Crystal  Case  Functional  Result
polar orthorhombic (Pca21) HfO₂ with Ti on 6.25% of the cation sites  (001) film, εxx = εyy = -2%, single SQS cell (Hf₃₀Ti₂O₆₄)  r2SCAN+rVV10  effective CN of Ti 6.4; average bond length lav of Ti 2.021 Å; effective CN of Hf 6.8; average bond length lav of Hf 2.113 Å; effective CN of O 3.4; average bond length lav of O 2.104 Å
polar orthorhombic (Pca21) ZrO2 with Ti on 6.25% of the cation sites  clamped to the polar phase's (001) plane at -3% biaxial strain, in its own lowest orientation, one quasi-random Zr30Ti2O64 cell  r2SCAN+rVV10  effective CN of Ti 5.9; average bond length lav of Ti 2.009 Å; effective CN of Zr 6.7; average bond length lav of Zr 2.136 Å; effective CN of O 3.3; average bond length lav of O 2.124 Å